Computed values

crystal & system & functional & remark & result \\
\hline
MoF adsorbed on Mo(110) precovered with 10.7 C per nm² & 1.12 nm² cell & rev-vdW-DF2 & the surface itself rearranges; the layer rearranges into a lower form than its reference; the layer has a lower arrangement that the search missed; may include a further rebuilding of the surface & shortest bond from adsorbate Mo to surface Mo 2.70 Å; intra-adsorbate Mo–F bond length 1.88 Å \\
Mo(NH2)Cl3 adsorbed on Mo/N-terminated β-Mo2N(001) & - & rev-vdW-DF2 & - & shortest bond from adsorbate Mo to surface Mo 2.84 Å; d_min(Cl–Mo), adsorbate Cl to surface Mo 2.49 Å; d_min(N–Mo), adsorbate N to surface Mo 2.15 Å; maximum Mo-Cl bond length within the adsorbate 2.43 Å; intra-adsorbate Mo–N bond length 2.08 Å; intra-adsorbate N–H bond length 1.03 Å \\